Calculated properties

[HSE12s] monoclinic AgGaO8Se2 (space group C2/m, No. 12), uniaxially strained by +2.4% along [001]: computed direct band gap = 3.878 eV
[GW (G0W0 from r2SCAN)] rhombohedral Be2S7Zn5 (space group R3m, No. 160), (0001) plane strained biaxially by +2%: computed direct band gap = 3.944 eV
[HSE06 hybrid DFT] MgInH5 (space group Immm): computed direct band gap = 3.908 eV, median optical excitation energy = 6.837 eV
[HSE06+D3(BJ)] tetragonal C3H9In (space group P42/n, No. 86), at 3 GPa: computed direct band gap = 5.219 eV
[SCAN+rVV10] Cd4MgSe5 (space group I-4): computed direct band gap = 1.314 eV
[HSE06 hybrid DFT] triclinic MnNaO5P (space group P-1, No. 2): computed direct band gap = 2.455 eV, maximum local spin moment = 2.746 Bohr magnetons
[HSE06 hybrid DFT] trigonal HgSe3Te3Zn5 (space group P3m1, No. 156), at 1.5 GPa: computed direct band gap = 1.291 eV, median optical excitation energy = 5.580 eV
[vdW-DF2] monoclinic Br2CdI4InRb (space group C2, No. 5) (remark: doubtful: it relaxed to a cell whose proportions differ from the given one's by over 8%): computed direct band gap = 1.318 eV
[N12-SX] Cd4Zn4Se7Te (space group Pmm2), +4.5% shear strain between [001] and [100]: computed direct band gap = 1.594 eV
[HSE06 hybrid DFT] corundum-type Mg4Nb2O9: computed direct band gap = 5.383 eV
[GW (G0W0 from r2SCAN)] rhombohedral Cd3Mg2S2Te3 (space group R3m, No. 160), using the Mg2Zn3S2Te3 cell parameters: computed direct band gap = 1.645 eV
[SCAN0] C28H12F4N4O2S2 (space group P-1), at 3 GPa: computed direct band gap = 1.565 eV
[HSE06 hybrid DFT] cubic BeLi2Si (space group F-43m, No. 216): computed direct band gap = 1.446 eV
[DD-r2SCANH] triclinic C8H16N2O8S2 (space group P-1, No. 2), at 3 GPa: computed direct band gap = 6.332 eV
[MS2] orthorhombic HfO4Ti (space group Cmmm, No. 65): computed direct band gap = 2.701 eV
[HSE06 hybrid DFT] monoclinic CdPb6Se8Sn (space group P2/m, No. 10): computed direct band gap = 0.487 eV